Computed values

Formula  Space group  Theory  Modulus of rigidity (G) [GPa]  Young modulus [GPa]
Mo2FeB2  P4/mbm  DFT (r2SCAN)  188  463
Mn<sub>2</sub>Sb<sub>3</sub>O<sub>6</sub>Br  P2/c  r2SCAN+U+rVV10  16  41
HoCuPb  P6<sub>3</sub>/mmc  DFT (r2SCAN)  42  106
Ca<sub>2</sub>Ag<sub>2</sub>Hg  C2/m  r2SCAN+rVV10  16  44
K<sub>3</sub>AuI<sub>6</sub>  P2<sub>1</sub>/c  r2SCAN+rVV10  4  11
Tc4Fe3Ga2  P-1  DFT (r2SCAN)  83  220
Bi<sub>2</sub>TiO<sub>5</sub>  Cmc2<sub>1</sub>  DFT-PBEsol  39  93
Hf2ZrSb  I-4  DFT (r2SCAN)  56  145
SrSbO<sub>3</sub>  P2<sub>1</sub>/c  DFT (r2SCAN)  59  155
Ba3Zr2O7  I4/mmm  DFT (r2SCAN)  70  179
CuMg<sub>2</sub>InSe<sub>4</sub>  Pmn2<sub>1</sub>  DFT (r2SCAN)  19  52
ordered LiMg<sub>0.5</sub>Zn<sub>0.5</sub>  F-43m  DFT (r2SCAN)  19  48
Gd<sub>3</sub>Mo<sub>6</sub>SbO<sub>24</sub>  P1  DFT (r2SCAN)  29  76
NiIr<sub>2</sub>O<sub>6</sub>  P321  DFT (r2SCAN)  117  303
CuMgInTe<sub>3</sub>  P-4  DFT (r2SCAN)  18  48
SrLaGa<sub>3</sub>  Cmcm  r2SCAN+rVV10  38  90